Computed values

Task: estimate the r2SCAN meta-GGA result for Sn4Ge2HfSiO16 (space group Fmmm).
Answer: ΔEf -2.17 eV atom⁻¹

Q: What does DFT (PBE) give for the (010) surface of ZrGeO4 (space group Cmmm) (6.7 Å film) (remark: doubtful: it includes the strain energy of another functional's geometry)?
A: The surface formation energy is 0.72 J/m².

Q: What does HSE06@PBE give for In2GaP3 (space group P3m1)?
A: The calculated Eg^dir is 1.323 eV.

Task: estimate the optB86b-vdW result for ordered Sn₀.₅Ge₀.₅Se₂ (space group No. 10) (remark: doubtful).
Answer: electronic density of states near the Fermi level (within about 0.2 eV) 0.154 states/eV per atom

Q: What does rev-vdW-DF2 give for the (110) surface of B2 HfCo (space group Pm-3m) (13.2 Å film) (remark: not the ground state)?
A: The electronic density of states near the Fermi level (within about 0.2 eV) is 0.838 states/eV per atom, the spin polarization around the Fermi energy is 2.71 % and the largest atomic spin magnetic moment is 0.583 Bohr magnetons.

Task: estimate the DFT-LDA result for TiMoSe₂Te₂ (space group No. 156).
Answer: electronic density of states near the Fermi level (within about 0.4 eV) 0.447 states/eV per atom

Q: What does HSE06 hybrid DFT give for GeTiSn₂O₈ (space group No. 160) (remark: doubtful: it includes the strain energy of another functional's geometry)?
A: The GeTi₃O₈–GeSn₃O₈ mixing energy (R3m endmembers as reference) is -13.29 meV atom⁻¹.

Q: What does DFT (PBEsol) give for NaCrSe₂(112̄0) surface (space group No. 166) (5.6 Å thin film)?
A: The electron work function is 4.00 eV.

Task: estimate the DFT (PBEsol) result for a nanosheet of BiSbIBr₅ (remark: doubtful: the cell and its end members may not have kept one structure).
Answer: ΔE_mix vs. isostructural 2D BiSbI₆ and 2D BiSbBr₆ 1.314 meV atom⁻¹

Task: estimate the BLYP result for YAl₂N₃(101̄0) surface (space group No. 164) (8.1 Å thin film) (remark: doubtful: it includes the strain energy of another functional's geometry).
Answer: surface formation energy 2.11 J/m²

Q: What does DFT (PBE) give for the neutral point defect V_Si in β-Si₃N₄ (supercell size: 28 atoms)?
A: The calculated maximum gap around the Fermi energy is 3.336 eV and the calculated energy separation between the highest filled and lowest empty states is 0.000 eV.
When undoped Si3N4 (amorphous) is measured, the band gap is 5.0 eV (298 K).

Task: estimate the RPBE result for cuprite-type Ag₂O(111) surface (10.9 Å thin film) (remark: doubtful: it includes the strain energy of another functional's geometry).
Answer: surface formation energy 0.26 J/m²

Task: estimate the DFT (PBE) result for a nanosheet of AlIn₅Se₆.
Answer: mean nearest-neighbor separation 2.598 Å, out-of-plane distance between the outermost atoms 5.295 Å, a-axis length 6.960 Å and mean interatomic distance between indium and its 4 nearest neighbouring atoms 2.707 Å

Task: estimate the DFT (PBE) result for InVO₃ (space group No. 155).
Answer: single-crystal elastic constant C13 130.8 GPa, single-crystal elastic constant C33 214.5 GPa, single-crystal elastic constant C44 64.72 GPa and largest atomic spin magnetic moment 1.511 Bohr magnetons

Q: What does WC give for the point defect Al_Ti (site 2 of 2) in HfZrTi₂O₈ (space group No. 44) (with 25% aluminum) (remark: doubtful: the moment doesn't fit the electron count, so bands are partly filled on this k-mesh)?
A: The net spin magnetisation per cell is 0.551 Bohr magnetons and the largest atomic spin magnetic moment is 0.053 Bohr magnetons.

Task: estimate the DFT (PBE) result for Ta₂NbC₂ (space group No. 166).
Answer: a-axis length 3.154 Å and c-axis length 22.46 Å